Ag2BaGeS4(001)/BaTe(100) interface; r2SCAN+rVV10; work of separation per unit area: 0.57 J m-2; minimum atom–atom distance between film and substrate: 3.07 Å; potential step due to the interface dipole: 1.05 eV
NiAl(110) deposited on anti-rutile-structured Ti2N(111); r2SCAN+rVV10; interface separation energy: 2.72 J m-2; adhesion energy Wad (capped at twice the metal's surface energy): 2.72 J m-2; wetting angle: 69 deg; interfacial distance: 2.11 Å